Calculated properties

NiIrF6 in R-3
functional: r2SCAN+U
15 component of the elastic stiffness tensor in Voigt notation: 1.4 GPa

K$_{2}$AgMnCl$_{5}$ in Cmc2$_{1}$
functional: r2SCAN+U+rVV10
total magnetic moment per atom: 0.0 μ_B/atom

MgZrPt4Zn2 in P4/mmm
functional: DFT (r2SCAN)
average partial charge on magnesium by Bader partitioning: 1.64 e
average partial charge on zirconium by Bader partitioning: 1.87 e
average partial charge on platinum by Bader partitioning: -1.14 e
average partial charge on zinc by Bader partitioning: 0.52 e

BaCuCrSe3 in P21/m
functional: DFT (r2SCAN)
average spin moment per Cr atom including induced moments: 3 μB